Calculated properties

| compound | space group | functional | cohesive energy by the RPA [eV per atom] |
|---|---|---|---|
| Sc2AsSe | P63/mmc | the RPA on formation and cohesion (on r²SCAN's orbitals) | 4.94 |
| GeSbTi | P4/nmm | the RPA on formation and cohesion (on r²SCAN's orbitals) | 4.19 |
| ordered Sc₀.₅In₀.₅N | Pna2₁ | the RPA on formation and cohesion (on r²SCAN's orbitals) | 4.87 |
| YZrB4 | P6/mmm | the RPA on formation and cohesion (on r²SCAN's orbitals) | 6.29 |